Computed values

Ca3CdS4 (P-43m, no. 215)
functional: r2SCAN meta-GGA
shear modulus G: 8 GPa
Young modulus: 23 GPa

Cu3TaTe2S2 (Cmm2, no. 35)
functional: r2SCAN meta-GGA
shear modulus G: 26 GPa
Young modulus: 63 GPa

K3Hg11 (Immm, no. 71)
functional: r2SCAN meta-GGA
shear modulus G: 4 GPa
Young modulus: 11 GPa

Sc3Te2Se2 (C2/m, no. 12)
functional: r2SCAN meta-GGA
shear modulus G: 34 GPa
Young modulus: 86 GPa

PbSc4Te3 (I4/mmm, no. 139)
functional: r2SCAN meta-GGA
shear modulus G: 38 GPa
Young modulus: 95 GPa

CaNi4P2 (P42/mnm, no. 136)
functional: r2SCAN meta-GGA
shear modulus G: 82 GPa
Young modulus: 210 GPa

SrCa3Cu (P21/m)
functional: r2SCAN meta-GGA
shear modulus G: 7 GPa
Young modulus: 18 GPa

AgBF4 (Pnma)
functional: r²SCAN+rVV10
shear modulus G: 14 GPa
Young modulus: 39 GPa

Ba2CdGe3 (C2/m)
functional: r2SCAN meta-GGA
shear modulus G: 31 GPa
Young modulus: 75 GPa

V2Si2O7 (P-1, no. 2)
functional: r²SCAN+rVV10
shear modulus G: 80 GPa
Young modulus: 208 GPa

Li2TiSiO5 (P4/nmm, no. 129)
functional: r2SCAN meta-GGA
shear modulus G: 69 GPa
Young modulus: 171 GPa

Cr2Si2O7 (C2/m, no. 12)
functional: r²SCAN+U+rVV10
shear modulus G: 90.8 GPa
Young modulus: 236 GPa

epsilon-NbN (P63/mmc, no. 194)
functional: r2SCAN meta-GGA
shear modulus G: 76 GPa
measured: NbN (phase not stated): shear modulus 156 GPa (isotropic average)

NbWB3 (Cmcm, no. 63)
functional: r2SCAN meta-GGA
shear modulus G: 220 GPa
Young modulus: 537 GPa

GaGe2Bi (I-42d, no. 122)
functional: r²SCAN+rVV10
shear modulus G: 31 GPa
Young modulus: 79 GPa

Nb2Se (C2/m, no. 12)
functional: r²SCAN+rVV10
shear modulus G: 62 GPa
Young modulus: 162 GPa